Computed values

HSEsol predicts that ordered WSe0.5Te1.5 [P3m1] has a calculated direct gap E_g,dir of 1.174 eV.